Computed values

crystal	symmetry	case	method	remark	result	measured
Sn3PbSe4	Pm-3m	-	PBE0	doubtful: it includes the strain energy of another functional's geometry	alloy formation enthalpy from the Fm-3m parent compounds PbSe and SnSe 2.053 meV per atom	-
MgZnAl4O8	No. 216	-	DFT (PBEsol)	-	incompressibility 197 GPa	-
ordered Cs0.6K0.4Cl	No. 123	(110) face, film thickness 8.6 Å	DFT (PBE)	-	valence band maximum below the vacuum level 5.33 eV	-
NaAlSi	No. 129	(100) face, film thickness 10.2 Å	DFT-LDA	-	mean nearest-neighbour (NN) spacing 2.673 angstrom; film thickness (nucleus to nucleus) 8.273 angstrom; minimum distance between any two atoms 2.421 angstrom	-
InBF4	No. 62	point defect V_F^{×} (site 1 of 3), supercell size: 24 atoms, reference: pure elements	r2SCAN meta-GGA	-	E_form 6.11 eV	-
hcp Ti	-	(0001) face, film thickness 9.3 Å	DFT (PBEsol)	-	E_vac − EF 4.49 eV	work function = 4.45 eV (hcp, (0001) face)
SnGe2Si11C2	No. 8	-	DFT (PBEsol)	-	mean nearest-neighbour distance of Ge 2.221 angstrom; mean nearest-neighbour distance of Sn 2.482 angstrom	-
AlB2-type TiB2	No. 191	-	DFT (PBEsol)	-	unit-cell edge length a 3.018 angstrom; c-axis lattice parameter 3.185 angstrom; mass per unit volume 4.592 g/cm3; mean nearest-neighbour (NN) spacing 1.949 angstrom; minimum distance between any two atoms 1.743 angstrom	a = 3.032, c = 3.231 Å (hexagonal), density = 4520 kg/m³ (hexagonal)
HgZnSeTe	No. 156	(11-20) face, film thickness 12.9 Å	r2SCAN meta-GGA	-	E_vac − E_CBM 4.55 eV	-
Cr3B4	No. 71	(100) face, film thickness 4.3 Å	DFT (PBEsol)	doubtful	E_vac − EF 4.89 eV	Cr3B4 (Immm): work function = 3.12 eV (extrapolated to 0 K from linear high-temperature dependence)
AlBN2	No. 156	point defect V_B^{×} (site 2 of 2), 32-atom supercell, -2% in-plane biaxial strain, (0001)-oriented in the ordered crystal's frame	DFT (PBEsol)	-	net magnetic moment of the simulation cell (spin only) 1 μ_B; largest atomic spin magnetic moment 0.203 μ_B	-
rock-salt CaS	Fm-3m	(110) surface, 10.0 Å film	PET-OMAD-S (machine-learned potential)	-	surface formation energy 1.01 J/m²	-